Computed values

When TiS2 [P63mc] is calculated with r2SCAN + SOC (remark: The undoped crystal's own electrons and holes change the coefficient by 10 μV/K or more up to 10¹⁸ per cm³ at 300 K, up to 10²⁰ at 600 K and up to 10²⁰ at 900 K, and the second set's often at heavier doping and lower temperature too. Those values hang on the gap, and on giving electrons and holes the same relaxation time. r2SCAN usually makes a gap too narrow. HSE06 gives these bands a gap of 0.68 eV), the equilibrium electron-hole pair density of the undoped crystal at 300 K is 8.8e+17 per cm³, the equilibrium electron-hole pair density of the undoped crystal at 600 K is 2e+19 per cm³ and the equilibrium electron-hole pair density of the undoped crystal at 900 K is 8e+19 per cm³.
We ran r2SCAN+rVV10 on CaLaPS [R3m] and found that its rms vibrational amplitude of sulfur in the c direction at 298 K is 0.089 Å and its root-mean-square displacement of sulfur perpendicular to the c axis at 298 K is 0.091 Å.
When triclinic ZnCrP2O7 [P-1] is calculated with r2SCAN+U, the root-mean-square displacement of Zn along one axis at 298 K is 0.089 Å, the root-mean-square displacement of Cr along one axis at 298 K is 0.089 Å, the root-mean-square displacement of P along one axis at 298 K is 0.068 Å and the root-mean-square displacement of O along one axis at 298 K is 0.095 Å.
We ran HSE06 + SOC on hole carriers in monoclinic Y2ScAlO6 [P2_1/c] and found that its S (300 K, doping 1e+18 cm⁻³) is 576 uV/K, its S (300 K, doping 1e+19 cm⁻³) is 379 uV/K, its S (300 K, doping 1e+20 cm⁻³) is 199 uV/K and its S (300 K, doping 1e+21 cm⁻³) is 97 uV/K.
We ran r2SCAN on hexagonal CaZnOSe [P6_3mc] (remark: signs depend on the cell's orientation) and found that its ionic Pockels tensor component r33^ion is 1.53 pm/V, its ionic Pockels tensor component r51^ion is 0.58 pm/V and its ionic Pockels tensor component r13^ion is 0.54 pm/V.
When hexagonal Sr4Ta2O9 [P6_3/m] is calculated with r2SCAN, the highest infrared-active longitudinal optical mode frequency is 802 cm-1.
When monoclinic Pb3ZrTi2O9 [Cm] is calculated with r2SCAN (remark: signs depend on the cell's orientation), the piezoelectric modulus e11 is -4.42 C/m², the piezoelectric modulus e12 is -1.74 C/m², the piezoelectric modulus e13 is -0.42 C/m², the piezoelectric modulus e15 is -1.18 C/m², the piezoelectric modulus e24 is 1.28 C/m² and the piezoelectric modulus e26 is -5.10 C/m².
We ran r2SCAN on tetragonal Pd4S [P-42_1c] and found that its electron–phonon coupling constant λ is 0.36, its partial λ of the lowest three phonon branches relative to λ_tot is 19 %, its superconducting Tc is 0.10 K, its anisotropic Tc is 0.12 K, its McMillan Tc is 0.12 K and its Tc (Allen-Dynes) is 0.12 K.